Computed values

the gas-phase dissociative electron attachment e⁻ + WF6(NHMe2) → WF5(NHMe2)⁻ + F
functional: r2SCAN-D4//ωB97X-D3(BJ)
remark: not checked against measurements
thermochemical onset at 0 K: 3.00 eV

ring-opening reaction of cyclo[C(CHC)CHCHCHCH]* to adsorbed CHCHC(CHC)CHCH over Co(0001)
functional: r2SCAN+rVV10//rev-vdW-DF2
remark: the same calculation in rev-vdW-DF2 missed its lab check; its magnetic state may differ from rev-vdW-DF2's
energy barrier for the surface reaction from the adsorbed initial state: 0.90 eV

substitutional N on the O site in amorphous In-Zn-O (In:Zn = 5:1), 3-site average, defect anion coordination 2 In + 2 Zn, EF = EC, chemical potentials from ½N2 and ½O2
functional: HSE06
remark: a learned potential made the glass; not checked against measurements, and a related check on crystals missed
ΔEf (charge -1): 4.58 eV

a-SiO2 (4.1 OH/nm²), reaction Ru(tmm)(CO)3 → Ru(tmm)(CO)2* + CO (Ru(tmm)(CO)3 = tricarbonyl(trimethylenemethane)ruthenium) at a full inhibitor layer of trimethoxy(propyl)silane (bound by Si(nPr)(OMe)3 + H* → SiC5H13O2* + CH4O; 2.8 per nm²), 1.45 nm² supercell, gas pressure 10 Pa
functional: transition-state theory on optB88-vdW//r2SCAN+rVV10
remark: not checked against measurements; a structure isn't fully relaxed; from a constrained structure, not a true saddle; one patch of a glass that a learned potential made; the final products' energy is unknown; the slab has a lower form; with estimated vibrations
log10 of net reaction events per site per second at 150 °C, disregarding competing reactions: -72.1
log10 of net reaction events per site per second at 250 °C, disregarding competing reactions: -58.6
log10 of net reaction events per site per second at 350 °C, disregarding competing reactions: -49.5

monolayer H-MoTe2 on a polar monolayer of CuInP2S6, √3×√3 on 1×1 cells, rotated by 30°, the polar layer strained to fit, the polar layer's dipole away from H-MoTe2, which lies on its side without the Cu
functional: rev-vdW-DF2
remark: not checked against measurements
interlayer binding energy: 19.87 meV/Å²
interlayer separation measured between the facing planes of atoms: 3.290 Å
vacuum-to-vacuum electrostatic potential step (top minus bottom): -0.339 V

amorphous In-Ga-Zn oxide (In:Ga:Zn = 2:1:2), In atom (neighbours O at 2.11, 2.13, 2.13, 2.28, 2.32 and 2.38 Å; nearest metal Ga at 3.06 Å; 5.18 Å from the defect) at an O vacancy (charge +1; the missing O was bonded to 1 In, 1 Ga and 1 Zn; nearest metals Ga at 1.8 Å, Zn at 1.9 Å, In at 2.4 Å, Zn at 3.3 Å and Zn at 3.4 Å)
functional: HSE06 on r2SCAN geometries
remark: not checked against measurements; a learned potential made the glass; this method's Ga and In couplings were 30 to 70% too small in two measured radicals; the isotropic part lacks core polarization; this form is never the stable one in HSE06
¹¹⁵In Fermi contact hyperfine coupling: 29.8 MHz
A_min(¹¹⁵In) (hyperfine principal value of smallest magnitude): 28.9 MHz
intermediate-magnitude principal value of the ¹¹⁵In hyperfine tensor: 29.0 MHz
largest-magnitude principal value of the ¹¹⁵In hyperfine tensor: 31.5 MHz

bare TiN(100), reaction thiophene → C4H4S* (with its ring open), 1.16 nm² cell
functional: optB88-vdW//r2SCAN+rVV10
remark: not checked against measurements
E(adsorbed products) − E(separated reactants): -0.75 eV

R3m-phase InGaZnO4 doped on the In site at Zr/(Zr + In) = 11.1 at.% (1.4×10²¹ Zr atoms/cm³), ordered uncharged dopants in a crystal with separate gallium and zinc layers, r2SCAN-optimized lattice of the undoped material, spin-orbit effects ignored
functional: LAK on r2SCAN geometries
remark: the same calculation in HSE06 missed its lab check
calculated ΔEg on doping (host-like band edges): 0.085 eV

gas-phase reaction SiI3N(C(CH3)(NCH3))(CH3) → SiI2N(C(CH3)(NCH3))(CH3) + I
functional: r2SCAN+rVV10//PBE0-D3(BJ)
molar reaction enthalpy at 298 K: 256.4 kJ mol⁻¹

surface reaction SiH(ads) → H(ads) + Si(ads) on Si-terminated t-MoSi2(112), t = tetragonal
functional: r2SCAN+rVV10//rev-vdW-DF2
remark: the same calculation in rev-vdW-DF2 missed its lab check; the surface itself rearranges; the saddle is mainly another motion than the bond's breaking
energy barrier for the surface reaction from the adsorbed initial state: 0.53 eV

OSiO_ads → SiO_ads + O_ads step on the Ru/Si-terminated surface of CsCl-type RuSi(110)
functional: harmonic transition-state theory on rev-vdW-DF2
remark: this method missed its lab check on barriers; a pose that displaces a surface atom is lower
300 °C reverse rate constant per site at unit coverages, log10(k/s⁻¹): 9.3

CH3 on N's site in free-standing monolayer h-BN
functional: rev-vdW-DF2
remark: the same atoms are lower as another defect; depends on the cell's size; a lower bound, as the guest's own compounds aren't counted; not checked against measurements
formation energy of the neutral defect under B-rich conditions, with C from graphite and H from H2 gas: 0.91 eV
formation energy of the neutral defect under N-rich conditions, with C from graphite and H from H2 gas: 3.46 eV

C2H6/Pt(111) adsorption system
functional: rev-vdW-DF2
remark: this method missed its lab check on binding energies
Gibbs adsorption energy within the harmonic approximation at 200 °C and 10 Pa: 0.66 eV
Gibbs adsorption energy within the harmonic approximation at 300 °C and 10 Pa: 0.86 eV
Gibbs adsorption energy within the harmonic approximation at 400 °C and 10 Pa: 1.04 eV

unmodified molybdenum (110), ordered monolayer of the alkyne C12H5F17 (R-C≡CH → RCC* + ½ H2, R = 1H,1H,2H,2H-perfluorodecyl)
functional: rev-vdW-DF2
remark: not checked against measurements; a small difference, which magnifies errors
ΔE per added molecule (2.38 → 2.86 molecules/nm², ΔE < 0 favorable): -3.9 eV
ΔE per added molecule (2.86 → 3.58 molecules/nm², ΔE < 0 favorable): -4.3 eV

gas-phase DEA pathway from Ta(SiH3)F4 to the fragment anion SiH3⁻ and its neutral counterpart TaF4
functional: r2SCAN-D4//ωB97X-D3(BJ)
remark: not checked against measurements
thermochemical onset at 0 K: 0.95 eV

gas-phase dissociative ionization e⁻ + MoCl(PMe3) → MoCl⁺ + PMe3 + 2 e⁻
functional: r2SCAN-D4//ωB97X-D3(BJ)
remark: not checked against measurements
thermochemical onset at 0 K: 10.01 eV

gas-phase dissociative electron attachment e⁻ + MoOCl(OEt) → MoCl(OEt) + O⁻
functional: r2SCAN-D4//ωB97X-D3(BJ)
remark: not checked against measurements
thermochemical onset at 0 K: 5.35 eV

clean Si(001)-2×1 with one Sb atom at the nearest top-layer site of the same type, not bonded to the site, reaction GeH4(g) → GeH3* + H* (dissociative adsorption) at the two atoms of one dimer (bare Si and bare Si), cell cross-section 2.36 nm² parallel to the surface
functional: transition-state theory on HSE06-D3(BJ)//r2SCAN+rVV10
remark: r2SCAN+rVV10 missed its lab check on barriers
log10 of the surface reaction rate constant in s⁻¹, starting from the adsorbed state, at 800 °C: 10.7
log10 of the surface reaction rate constant in s⁻¹, starting from the adsorbed state, at 1000 °C: 10.9

4H-SiC, (C_i–C_i) defect complex, 4H polytype, charge +1, spin 1/2, about Cs symmetry, nucleus: Si with 4 C at 1.81 to 1.86 Å, 2.68 Å from the atom with the most spin
functional: HSE06
remark: the isotropic part lacks core polarization
²⁹Si principal hyperfine coupling constant (smallest in magnitude): -18.9 MHz
²⁹Si principal hyperfine coupling constant (intermediate in magnitude): -19.5 MHz
²⁹Si principal hyperfine coupling constant of largest magnitude: -75.9 MHz

Nb4N5 in I4/m, geometry optimized at the r²SCAN level
functional: HSE06 + Boltzmann transport with a constant relaxation time
remark: the same calculation in r2SCAN missed its lab check on Hall coefficients for a constant mean free path; so anisotropic that a polycrystal's value can lie far from the mean
ordinary low-field Hall coefficient RH for B ∥ a at 295 K (negative for electrons): -1.31 ×10⁻¹⁰ m³/C
low-field ordinary Hall coefficient RH at 295 K for B ∥ c: -8.39 ×10⁻¹⁰ m³/C
directionally averaged low-field Hall coefficient R0 at T = 295 K: -3.67 ×10⁻¹⁰ m³/C

(100)-cut slab of alpha-PbO2-type TiO2 (Pbcn) with 4 cationic layers and vacuum on both sides, indexing cell: 4.5 × 5.5 × 4.9 Å, adsorbates: none
functional: PBEsol on r2SCAN+rVV10 geometries
remark: not checked against measurements
surface energy (mean of both faces): 1.29 J/m²
absolute vacuum-level difference between the two surfaces: 0.00 eV

chlorine-terminated silicon (111) with one Si-Cl bond per top-layer atom, etch step (*Si)3SiCl + HF(g) → (*Si)3SiF + HCl(g) (HF replacing Cl), computational cell spanning 1.15 nm² in the surface plane
functional: r2SCAN+rVV10
remark: its k-points omit Γ, so the gap may be too wide
HOMO level of the slab before the etch step (E_vac = 0): -6.03 eV
slab conduction band minimum (CBM) including surface states, relative to vacuum, before reaction: -4.70 eV
position of the slab's highest occupied electronic level after the step and loss of any gaseous product (vacuum level set to zero): -6.09 eV

La-doped wurtzite Al0.67Sc0.33N with La on 8.33% of cation sites, (0001) film, equibiaxial strain -3%, one SQS realization (Al28Sc16La4N48), single polarization domain
functional: LDA
remark: not checked against measurements
elastic constant C11: 261 GPa
elastic constant C12: 151 GPa
elastic constant C13: 125 GPa
elastic constant C33: 249 GPa
elastic constant C44: 58 GPa

β-Ga2O3 in C2/m, Hf_Ga, Ga_oct site, charge state +1, n_def = 1 × 10²⁰ cm⁻³, scattering by free carriers not included
functional: PBEsol (partly with r2SCAN force constants) + T-matrix and Boltzmann transport
remark: the same calculation in r2SCAN missed its lab check on dopants that give free carriers
average mass-only phonon-defect scattering rate at 1.5 THz: 1.9 ns⁻¹
average mass-only phonon-defect scattering rate at 2 THz: 11 ns⁻¹
average mass-only phonon-defect scattering rate at 3 THz: 71 ns⁻¹
average mass-only phonon-defect scattering rate at 4 THz: 48 ns⁻¹
average mass-only phonon-defect scattering rate at 6 THz: 21 ns⁻¹